Task: estimate the PBEsol on r²SCAN geometries result for lithium in place of an titanium atom in amorphous Ti35Al15N50 (unweighted average over sites) (remark: not checked against measurements; a learned potential made the glass; only 1 site gave a value; sites were chosen for an easy hop of the host's atom).
Answer: migration barrier into a neighboring Ti vacancy 0.35 eV